DFT results

FeInSe3 (P3m1) / r²SCAN+rVV10 / theoretical Eg^dir: 0.55 eV
double perovskite Ca₂ScOsO₆, (010) surface / r2SCAN / γ_surf: 1.59 J/m²